Calculated properties

formula & space group & system & functional & remark & defect formation enthalpy with the Fermi energy at midgap [eV] \\
\hline
antimony sulfate (Sb2(SO4)3) & P2_1/c & Co atom occupying a Sb lattice site, lattice site 4e (0.35, 0.06, 0.78), growth environment where the defect forms most readily & r²SCAN with HSE06 band edges & further charges may be stable & -0.06 \\
indium niobate (InNbO4) & C2/m & F atom occupying an O lattice site, Wyckoff position 4i (0.13, 0, 0.99), at the chemical potential limit that most favours the defect & r²SCAN with HSE06 band edges & further charges may be stable & -0.56 \\
2H-CuAlO2 & P63/mmc & Cu on Al's site, in the growth that favours it most & r²SCAN with HSE06 band edges & - & 0.14 \\
PbSb2O6-type CaSb2O6 & P-31m & W on Sb's site, in the growth that favours it most & r²SCAN with HSE06 band edges & - & 0.23 \\
alpha-PbO2-type GeO2 & Pbcn & interstitial Ge, in the growth that favours it most & r²SCAN with HSE06 band edges & further charges may be stable & 1.55 \\
B-type Sc2O3 & C2/m & Mg on Sc's site, site 4i at 0.47 0 0.18, in the growth that favours it most & r²SCAN with HSE06 band edges & - & -0.07 \\
lithium metagermanate (Li2GeO3) & Cmc2_1 & Al atom occupying a Ge lattice site, in the growth limit that most favours this defect & r²SCAN with HSE06 band edges & - & 1.02 \\
Ba2InGaO5 & Imma & Mg atom occupying a Ga lattice site, in the growth limit that most favours this defect & r²SCAN with HSE06 band edges & - & -0.14 \\
Sr2TiO(PO4)2 & Cc & Nb on Ti's site, in the growth that favours it most & r²SCAN with HSE06 band edges & further charges may be stable & -1.32 \\
Na2HfSi2O7 & P-1 & Nb atom occupying a Hf lattice site, in the growth limit that most favours this defect & r²SCAN with HSE06 band edges & - & -0.39 \\
K2Au2SnS4 & P-1 & Mn on Sn's site, in the growth that favours it most & r²SCAN+rVV10 with HSE06 band edges & - & 0.78 \\
rutile titanium dioxide & - & Mg atom occupying a Ti lattice site, in the growth limit that most favours this defect & r²SCAN with HSE06 band edges & further charges may be stable & 0.73 \\